{"formula": "Sn2Se3", "sg": "R-3c, #167", "case": "(0001) surface, 6.5 Å film", "xc": "r2SCAN meta-GGA", "specific surface energy [J/m²]": 0.05}
{"formula": "In2GeGa2Te5", "sg": "Cm", "case": "Pb substituting for Ga (site 2 of 2), 1 in 6", "xc": "r2SCAN+SOC", "remark": "doubtful: it includes the strain energy of another functional's geometry", "substitutional energy [eV]": -0.22}
{"formula": "Ga3N2P", "sg": "C2", "case": "(100) surface, 15.2 Å film", "xc": "OFR2", "electron affinity [eV]": 4.34}
{"formula": "MoNiO4", "sg": "Cmcm, #63", "case": "(110) surface, 14.1 Å film", "xc": "r2SCAN+rVV10", "largest single-site spin moment (m_max) [Bohr magnetons]": 1.715}
{"formula": "Ba2InTe4", "sg": "P21/m", "xc": "r2SCAN+SOC", "remark": "doubtful", "mean density of states in a window of roughly ±0.4 eV centred on EF [states/eV per atom]": 0.031}
{"formula": "Y8CGe3Te4", "sg": "R-3m, #166", "case": "point defect Sb(Ge), 1 in 6", "xc": "r2SCAN+rVV10", "substitutional energy [eV]": -0.65}
{"formula": "IrY2Si2", "sg": "C2/m, #12", "xc": "HISS", "mean density of states in a window of roughly ±0.2 eV centred on EF [states/eV per atom]": 0.480}
{"formula": "α′-InAg3", "sg": "Pm-3m, #221", "case": "(111) surface, 4.8 Å film", "xc": "PET-MAD-S 1.6 (machine-learned potential)", "specific surface energy [J/m²]": 0.71}
{"formula": "InAg5Sr", "sg": "I-4m2, #119", "xc": "BEEF-vdW", "remark": "doubtful: it includes the strain energy of another functional's geometry", "enthalpy of formation [eV/atom]": -0.17}
{"formula": "Sc3Si5", "sg": "P31m, #157", "case": "neutral point defect Si(i), 24-atom cell, Sc-rich", "xc": "HSE06 hybrid DFT", "remark": "doubtful: it includes the strain energy of another functional's geometry", "E_form [eV]": 3.17}
{"formula": "NiVP", "sg": "P-62m, #189", "xc": "HISS", "mean density of states in a window of roughly ±0.4 eV centred on EF [states/eV per atom]": 0.299}
{"formula": "VTiC", "sg": "I-4m2, #119", "xc": "r2SCAN meta-GGA", "V/N [Å³ per atom]": 12.2}